DFT results

WF6 adsorbed on InP(100)-(2×2), ending in P dimers with one H each, coverage 0.72 per nm², intact by RPBE-D3//r2SCAN+rVV10 (remark: not checked against measurements) -> binding energy to the surface (negative if bound) -0.31 eV
Pbcn-phase Hf0.75Zr0.25O2 with Ti substituting 6.25% of the cations, stress-free, Hf23Zr7Ti2O64 SQS supercell, one configuration by r2SCAN+rVV10 -> ECN(O) 2.9, mean O bond length 2.074 Å